TaNbCo3Al3 (P4mm), +2% isotropic strain within the (001) plane
functional: MS-B86bl
density of states within about 0.2 eV of the Fermi level: 0.922 states/eV per atom
energy relative to the unstrained cell: 4.561 meV/atom
mean in-plane stress, positive in tension: 0.765 GPa

LaPt (P63/mmc)
functional: r²SCAN
density of states within about 0.2 eV of the Fermi level: 0.551 states/eV per atom
mean Fermi velocity: 6.009 10⁵ m/s
shear modulus (Hill average): 23.01 GPa
Young's modulus (Hill average): 63.43 GPa
elastic constant C11: 119.8 GPa
elastic constant C12: 84.07 GPa

Sn2Ge3C (P3m1)
functional: r²SCAN
density of states within about 0.2 eV of the Fermi level: 0.090 states/eV per atom

BaMn3O4 (Cmmm), using the BaCu3O4 cell parameters
functional: r²SCAN
density of states within about 0.2 eV of the Fermi level: 0.355 states/eV per atom
spin polarisation near the Fermi level: -28.88 %
largest spin moment on one atom: 3.811 μB

BaCoZn3 (Pm-3m)
functional: AM05
density of states within about 0.2 eV of the Fermi level: 0.498 states/eV per atom

NbW2Ge2Si4 (Fmm2)
functional: HSE
density of states within about 0.2 eV of the Fermi level: 0.237 states/eV per atom

Ta2SiSeTe (P3m1), uniaxial [1-100] strain of -1%
functional: OFR2
density of states within about 0.2 eV of the Fermi level: 0.267 states/eV per atom

Ti3Co2Cu (P-3m1)
functional: LAK
remark: doubtful
density of states within about 0.2 eV of the Fermi level: 0.490 states/eV per atom
spin polarisation near the Fermi level: 48.39 %
largest spin moment on one atom: 1.651 μB